Simulation summary

crystal & symmetry & case & measured & functional & remark & E$_{vac}$ − E$_{CBM}$ [eV] \\
\hline
PbSnO2 & P4/nmm & sheet, 5 layers & - & HSE06@PBE & doubtful & 2.59 \\
Ge$_{3}$H & - & sheet, outermost H replaced by Cl & - & PBE+D3(BJ) & - & 5.63 \\
(1 1 0) zinc-blende mercury telluride surface & - & 6.9 Å thin film & HgTe (F-43m): electron affinity 5.5 eV & PBEsol & - & 4.11 \\
tungsten disulfide & - & neutral sulfur-on-tungsten antisite defect ($\mathrm{S_{W}}$) in a sheet, supercell of 36 atoms & - & HSE06 & - & 4.73 \\